Simulation summary

[r²SCAN+rVV10] isolated slab with 3 metal-atom layers built from bulk Fm-3m ZrO₂ in the (110) orientation, bare, held to its symmetry (remark: not checked against measurements; keeps its phase only while its symmetry is held; the k-mesh can miss a band edge): χ (bulk CBM, two-surface average) = 1.74 eV
[HSE06 on r²SCAN+rVV10 geometries] unsupported (100) nanosheet comprising 6 cationic layers of antipolar Pbca-Hf₀.₅Zr₀.₅O₂, indexed on a 10.0 × 5.2 × 5.1 Å cell, Hf and Zr in alternate planes, with 4 H2O taken up on each face per 27 Å² cell (remark: not checked against measurements; some molecules are loosely bound and turn easily; sensitive to the arrangement of H; the k-mesh can miss a band edge): χ (bulk CBM, two-surface average) = 3.17 eV
[r²SCAN+rVV10] a free-standing (100) film of 6 cation layers cut from monoclinic (P21/c) HfO2, with 2 × (O replaced by NH) on each face per 27 Å² cell (remark: not checked against measurements; sensitive to the arrangement of H; the k-mesh can miss a band edge): χ (bulk CBM, two-surface average) = 1.61 eV
[one-shot HSE06 on r²SCAN+rVV10 orbitals and geometries] free-standing (0001) film of 2 cation layers cut from hexagonal (P-3m1) La2O3, indexed on a 3.9 × 3.9 × 6.1 Å cell, bare (remark: not checked against measurements; the k-mesh can miss a band edge): χ (bulk CBM, two-surface average) = 1.25 eV